{"formula": "AgAlGeS4", "sg": "I-4", "case": "+2% uniaxial strain along [001], other dimensions held", "xc": "DFT-PBEsol", "hole eff. mass (directional harmonic avg.) [m₀]": 1.293, "median optical transition energy [eV]": 5.447, "strain-induced change in total energy [meV/atom]": 1.356, "longitudinal stress in uniaxial tension (+) or compression (−) [GPa]": 1.164}
{"formula": "CrPt₆Cu", "sg": "P4/mmm, No. 123", "case": "P4/mmm-type order, 67% pairs of dissimilar atoms", "xc": "DFT-PBEsol", "density of states N(E) averaged over approximately E_F ± 0.4 eV [states/eV per atom]": 1.092, "spin polarisation near the Fermi level [%]": 29.56, "largest atomic spin magnetic moment [μ_B]": 2.267, "magnetocrystalline anisotropy K per atom (K > 0 for an easy axis) [meV/atom]": 0.166, "magnetocrystalline anisotropy constant K (K > 0 for an easy axis) [MJ/m³]": 1.864, "orbital contribution to the magnetic moment of the most magnetic element [μ_B]": 0.168}